Formula & Symmetry & Case & Functional & Remark & Result \\
\hline
Nb$_2$TiWO$_8$ & Cm & at a pressure of 9 GPa & r2SCAN+SOC & doubtful: the cells may differ in a second way, such as a distortion that only some of them made, so their differences needn't come from the stated change & density of states within about 0.4 eV of the Fermi energy 0.270 states/eV per atom \\
Nb$_2$TiVSe$_8$ & C2/m & +1.5% equibiaxial strain in (001) & AM05 & - & density of states within about 0.4 eV of the Fermi energy 0.616 states/eV per atom; spin polarization near the Fermi level 26.61 %; largest on-site spin moment 1.278 μB \\